First-principles data

Within HSE, a C atom (bonded to 1 O at 1.43 Å and 3 Si at 1.88 to 1.95 Å; bonded to the added O; 0.7 Å into the 4H-SiC from the interface at the C face (000-1) of 4H-SiC) at interstitial O (charge -2; 0.6 Å into the amorphous SiO2 from the interface at the C face (000-1) of 4H-SiC) in a stack of SiO2/4H-SiC structure (polar faces) after nitridation (remark: one small model of the interface; a lower structure may be missing) is found to have a ground-state IAO charge of C of -0.59 e.